Computed values

[DFT-PBEsol] Sc3GaAl2N6 (Cm, No. 8): directional harmonic mean hole mass ⟨1/mh*⟩⁻¹ = 0.568 m_0
[DFT-HSE06] Mg3ZnPb2S4Se2 (P1): unit-cell parameter a = 6.454 angstrom, cell parameter along the b axis = 7.456 angstrom, c-axis length = 7.577 angstrom, mass per unit volume = 4.380 g/cm3, mean NN distance = 2.497 angstrom, shortest Mg–neighbor distance in the first coordination shell = 2.418 angstrom
[PBEsol+DMFT] Co2FeSi (Fm-3m): largest long-lived d-shell local moment in the paramagnetic state = 2.480 μB, largest instantaneous d-shell moment m_inst = 2.694 μB
[DD-r2SCANH] RhBO3 (R-3c): calculated min. direct gap = 2.919 eV
[DFT-r2SCAN] ZrSiC2 (P3m1, No. 156): directional harmonic mean hole mass ⟨1/mh*⟩⁻¹ = 0.344 m_0
[DFT-PBEsol] Zr4NbC4 (I4/m, No. 87): calculated energy gap = 0.00 eV
[DFT-PBEsol] CaZnAs (C2/m, No. 12): compression modulus = 56 GPa
[DFT (LDA)] Mg2HfTiN4 (P1, No. 1) (remark: doubtful: it includes the strain energy of another functional's geometry): energy relative to the P2/m ordering = -4.193 meV/atom
[OFR2] Sc6SiTe4S (C2/m, No. 12): DOS within ~0.4 eV of EF = 0.525 states/eV per atom
[DFT-HSE06] YAP (yttrium orthoaluminate), -0.5% (001) biaxial strain: calculated min. direct gap = 7.443 eV, E_strain = 0.694 meV/atom, mean biaxial stress (tension positive) = -1.920 GPa
[DFT-PBEsol] Au3Ag4Zn2In3 (P3m1, No. 156): mean atomic volume = 18.0 Å³/atom
[DFT-r2SCAN] RuRh2In3 (I4/mmm, No. 139), ordered I4/mmm structure with 56% unlike-atom pairs: enthalpy of formation = -0.37 eV atom⁻¹
[MS-PBEl] Pb2CaB6O12 (R-3, No. 148), -1.5% (0001) biaxial strain: calculated energy gap = 4.50 eV
[DFT-r2SCAN] Mg3Y3RhAgAu (P-6, No. 174): mean atomic volume = 22.3 Å³/atom
[BEEF-vdW] MnPtO4 (C2/m, No. 12): mean atomic volume = 12.4 Å³/atom
[SevenNet-l3i5 (machine-learned potential)] ordered Mg0.25Cd0.75S (R-3m, No. 166): compression modulus = 72 GPa
[vdW-DF2] A15 Nb3Ir, biaxially strained by +2.4% in the (111) plane, cell otherwise fixed: DOS within ~0.2 eV of EF = 0.754 states/eV per atom
[revPBE0] C5H5N3O (P-1), at 2 GPa: calculated energy gap = 4.33 eV
[PET-OMat-S (machine-learned potential)] Ti2IrPtNi2Al2 (P-4m2, No. 115): enthalpy of formation = -0.80 eV atom⁻¹
[SG4] ordered Hf1.5Ti0.5Ir3 (Amm2, No. 38): calculated energy gap = 0.00 eV
[DFT-r2SCAN] ordered Ta0.25Nb0.75N (P21/m, No. 11): shortest N–neighbor distance in the first coordination shell = 2.067 angstrom, maximum first-shell N–neighbour separation r_max = 2.416 angstrom
[DFT-PBEsol] YNbNi2Sn2 (R3m, No. 160): calculated min. direct gap = 0.780 eV
[PBE+U] SrPdFeF6 (P-31c, No. 163): unit-cell parameter a = 5.750 angstrom, c-axis length = 10.17 angstrom
[DFT-HSE06] Au3Ag4Cu2In3 (P3m1): mean atomic volume = 18.2 Å³/atom